rev-vdW-DF2 gives solid Zr(C7H7)2Cl2 (C7H7 has SMILES C=Cc1cc[cH-]c1) (molecular crystal, space group C2/c, 2 formula units per primitive cell) (remark: this method missed its lab check on differences between like compounds; probably too high, as the crystal has no thermal expansion or disorder) a S_gas − S_solid at 298 K and 1 bar of 230 J/(mol K).

harmonic transition-state theory on optB88-vdW//rev-vdW-DF2 gives the decomposition of surface-bound MoOI2 to surface-bound MoOI and iodine adatom on Mo(110) (remark: the same calculation in rev-vdW-DF2 missed its lab check on barriers) a base-10 logarithm of the forward reaction rate constant in s⁻¹ at 200 °C of 12.2, a base-10 logarithm of the forward reaction rate constant in s⁻¹ at 300 °C of 12.2, a base-10 logarithm of the forward reaction rate constant in s⁻¹ at 400 °C of 12.2 and a log10 of the reverse rate constant in s⁻¹ at 300 °C, per site at unit coverages of 8.2.

r2SCAN+rVV10 gives MoOCl4 adsorbed on the hydroxylated (0001) surface of α-Al2O3, with 15.3 bridging OH groups per nm² (coverage 0.73 per nm², intact) (remark: a bond of the surface opens) a shortest bond length between an Mo atom of the adsorbate and an O atom of the surface of 2.04 angstrom, a length of the shortest O-H···O H-bond, measured from the surface H atom to the acceptor of 1.90 angstrom, a largest change in molybdenum-chlorine bond length on adsorption of 0.167 angstrom and a largest change in molybdenum-oxygen bond length on adsorption of 0.028 angstrom.

r2SCAN on r2SCAN+rVV10 geometries gives a self-standing TiO2(010) film of 2 cationic layers derived from the bulk brookite structure (indexed on a 9.2 × 5.4 × 5.1 Å cell, bare) (remark: not checked against measurements; these methods wrongly put other TiO2 phases below rutile) an energy of the parent bulk crystal relative to bulk rutile (P42/mnm) of -28.7 meV per cation.

HSE06 hybrid DFT gives Co_Hf in monoclinic HfO2 (charge +2, spin 3/2, about C1 symmetry, nucleus: O with 1 Co at 1.84 Å and 2 Hf at 2.11 to 2.15 Å, 1.84 Å from the atom with the most spin) (remark: a lower, rearranged state exists; the ground state is unsure) a Fermi contact hyperfine coupling a_iso of ¹⁷O of -3.16 MHz, an anisotropic part b of the ¹⁷O hyperfine interaction (A∥ = a_iso + 2b) of 4.02 MHz, a ¹⁷O nuclear quadrupole coupling e²Qq/h of -7.41 MHz, an electric field gradient asymmetry parameter of 0.42, a ∫(ρ↑ − ρ↓) dV over the atom's Voronoi cell of 0.023 electrons and a s-orbital spin population in the atom's PAW sphere of 0.001 electrons.

HSE06 hybrid DFT gives O_P in ZB InP (charge 0, spin 1/2, about Td symmetry) a summed spin population Σρ(In) of 0.50 electrons, a summed spin population Σρ(O) of 0.09 electrons and a summed spin population Σρ(P) of 0.41 electrons.

r2SCAN+rVV10//rev-vdW-DF2 gives H atom transfer from adsorbed CH3C to the Si-terminated NiSi2(111) surface, leaving CH2C* (remark: the same calculation in rev-vdW-DF2 missed its lab check) a forward activation barrier from the adsorbed reactant of 0.96 eV.

ωB97M-V/SMD//B3LYP-D4 with 12 explicit outer waters and a learned potential's vibrations gives the aqueous conversion of [Y(C3H2O4)(H2O)5]⁺ (capped trigonal prismatic, singlet, ligand bound by 2 carboxyl O) to [Y(C3H2O4)(H2O)8]⁺ (tricapped trigonal prismatic, singlet, ligand bound by 1 carboxyl O) (balanced by liquid water; ligand, in any protonation state: malonate) (remark: not checked against measurements; unsure by about 10 kJ/mol) a standard Gibbs free energy change at 25 °C of 18.0 kJ/mol.